otherwise H-terminated Si(110), band of the Ge-Cl stretch of Cl bonded to Ge (one mode per cell) at the reacting site after the step SiHCl3(g) → SiHCl2* + Cl* (at two bonded surface atoms (bare Ge and bare Ge)), in-plane cell area of 1.3 nm² by GGA-PBEsol (remark: the product may have lower forms) → harmonic frequency 358 cm^-1
B4 ZnO, N_O–V_Zn pair, charge -2, Cs symmetry, local vibrational mode: the highest of 3 by PBEsol at r²SCAN's lattice (remark: its lab check passed, but had no case like this) → harmonic vibrational frequency 652 cm^-1
bare (111)-oriented Ir, band of the Ir-O stretch of O bonded to Ir and Mo (mixed with the Mo-Cl stretch of Cl bonded to Ir and Mo; one mode per cell) at the reacting site after the step MoO2Cl2 → MoOCl2* + O*, in-plane cell area of 1.0 nm² by r²SCAN+rVV10 (remark: such values missed their lab check in r2SCAN+rVV10; the product may have lower forms) → harmonic frequency 321 cm^-1
(101)-oriented alpha-cristobalite SiO2 with 4.9 Q3 Si-OH surface sites per nm², band of the Si-O stretch of O bonded to Al and Si (mixed with the Al-O stretch of O bonded to Al and Si; one mode per cell) at the reacting site after the step Al-O-H* + HfCl4 → Al-O-HfCl3* + HCl (earlier: AlMe3 monomer binds at O-H and loses Me as CH4, then H2O replaces the grafted group's Me with OH, releasing CH4 (twice)), in-plane cell area of 1.6 nm² by GGA-PBEsol (remark: such values missed their lab check in r2SCAN+rVV10; the product may have lower forms) → harmonic frequency 1110 cm^-1
a-InGaZnO4 with 6.9 surface OH sites per nm², band of the symmetric Si-Cl stretch of Cl bonded to Si (mixed with the skeletal bend at Si bonded to two Cl, O and Si; the 3rd highest in wavenumber of 3 such; one mode per cell) at the reacting site before the step O-H* + O-Si(SiCl3)Cl2* → (O)2Si(SiCl3)Cl* + HCl (earlier: Si2Cl6 binds at O-H and loses Cl as HCl; SiCl3 = trichlorosilyl), in-plane cell area of 1.2 nm² by rev-vdW-DF2 (remark: such values missed their lab check in r2SCAN+rVV10; one small patch, and a learned potential made the glass) → harmonic frequency 354 cm^-1
wurtzite GaN (P63mc), Li on Ga's site next to Mn on Ga's site, charge -1, Cs symmetry, local vibrational mode: the 4th highest of 7, in a phonon gap by r²SCAN (remark: its lab check passed, but had no case like this) → harmonic vibrational frequency 425 cm^-1, harmonic vibrational wavenumber after ⁷Li → ⁶Li substitution of the defect Li atom 433 cm^-1
zinc-blende GaAs (F-43m), C on As's site next to Ga on As's site, charge -1, Cs symmetry, local vibrational mode: the highest of 3 by r²SCAN (remark: the structure may be metastable in r2SCAN; a nearby empty level may soften the modes too much; may depend on the cell's size and k-points) → harmonic vibrational frequency 587 cm^-1, harmonic wavenumber ν̃ with the defect's carbon-12 atom replaced by carbon-13 566 cm^-1
hydroxylated (-111) face of monoclinic-phase HfO2 with singly coordinated OH at 2.3 nm⁻² and bridging OH at 2.3 nm⁻², loss peak (mostly the bend of OH bonded to two Hf) in the infrared difference spectrum (after less before, reacting groups only, field normal to the surface, 20 cm-1 line width) of the step O-H* + ZrCl4 → O-ZrCl3* + HCl, in-plane cell area of 1.3 nm² by r²SCAN+rVV10 (remark: such values missed their lab check in r2SCAN+rVV10; the product may have lower forms) → harmonic frequency 1078 cm^-1
β-Si3N4(0001) surface terminated with 6.0 NH2 and 6.0 NH per nm², band of the rock of CH2 bonded to two C (the higher in wavenumber of 2 such; one mode per cell) at the reacting site after the step Ru(chd)(CO)3 → Ru(chd)(CO)2* + CO (chd = 1,3-cyclohexadiene), in-plane cell area of 1.5 nm² by rev-vdW-DF2 (remark: such values missed their lab check in r2SCAN+rVV10; the product may have lower forms) → harmonic frequency 1013 cm^-1
2H-WSe2 (P63/mmc), O on Se's site next to P on Se's site, 2H polytype, at the measured lattice, charge -1, C3v symmetry, local vibrational mode: the 2nd highest of 5, 2-fold degenerate by r²SCAN → harmonic vibrational frequency 478 cm^-1, harmonic vibrational frequency with ¹⁸O substituted for ¹⁶O at the defect O atom 451 cm^-1
hexagonal La2O3, Ge_La–N_O pair, charge 0, at a 4-fold site of O, C1 but nearly Cs symmetry, local vibrational mode: the 2nd highest of 2 found about its light atoms, mostly of atoms other than the defect's N by r²SCAN (remark: its lab check passed, but had no case like this; may lie within the host's longitudinal optical band) → harmonic vibrational frequency 570 cm^-1
OH-terminated α-Al2O3(0001) with 15.3 bridging OH nm⁻², band of the Al-O stretch of OH bonded to two Al (2 modes per cell) at the reacting site after the step O-H* + Si(nPr)Cl3 → O-Si(nPr)Cl2* + HCl, in-plane cell area of 1.4 nm² by rev-vdW-DF2 (remark: such values missed their lab check in r2SCAN+rVV10; the product may have lower forms; less sure, as it couples to atoms that were held) → intensity-weighted mean harmonic frequency 673 cm^-1
cubic diamond (C), C_i–C_i pair, charge 0, C1 symmetry, local vibrational mode: the 3rd highest of 5 found about its light atoms, mostly of atoms other than the defect's C and C by HSE06 at r²SCAN's lattice (remark: the defect has a further local mode, which wasn't calculated) → harmonic vibrational frequency 1750 cm^-1
bare Mo(110), band of the rock of NH2 bonded to two Mo (one mode per cell) at the reacting site before the step NH2* → NH* + H* (earlier: NH2 is adsorbed alone), 1.1 nm² cell by rev-vdW-DF2 (remark: such values missed their lab check in r2SCAN+rVV10) → harmonic frequency 604 cm^-1
bare (0001)-oriented Ru, band of the umbrella of CH3 bonded to Pt (the lower in wavenumber of 2 such; 2 modes per cell) at the reacting site after the step Pt(MeCp)Me3 → C9H15Pt* + H* (Pt(MeCp)Me3 dissociates at a C-H bond of the ring's methyl), in-plane cell area of 1.0 nm² by rev-vdW-DF2 (remark: such values missed their lab check in r2SCAN+rVV10; the product may have lower forms) → intensity-weighted mean harmonic frequency 1205 cm^-1
zinc-blende InP, Si_In–V_In pair, charge -1, C1 symmetry, local vibrational mode: the 3rd highest of 7 by PBEsol at r²SCAN's lattice → harmonic mode frequency ω (64-site supercell, Brillouin zone sampled at one point) 382 cm^-1